Simulation summary

We ran r2SCAN on a pair made of indium at the zinc position and a selenium-site vacancy in zinc-blende ZnSe (defect charge of -1) and found that its Bader effective charge of an individual Zn atom at a distance of 2.8 Å from the defect center is 0.64 e, its Bader effective charge of an individual Se atom at a distance of 2.9 Å from the defect center is -0.82 e, its 2-atom average of the Zn net atomic charge (Bader) at 2.9 Å from the defect center is 0.46 e, its 2-atom average of the Se net atomic charge (Bader) at 3.0 Å from the defect center is -0.83 e, its 2-atom average of the Se net atomic charge (Bader) at 4.0 Å from the defect center is -0.81 e and its 2-atom average of the Zn net atomic charge (Bader) at 4.1 Å from the defect center is 0.79 e.